According to r²SCAN with HSE06 band edges, Mn at an interstitial site (Mnᵢ) in ordered In₀.₂₅Al₀.₇₅P [P4̄3m] (ordered structure, atoms exchanged with the bulk elements) (remark: a lower state may be missing; not checked against measurements) has an E_form (EF at midgap) of 1.15 eV and a stable charge state q at midgap EF of 2 e.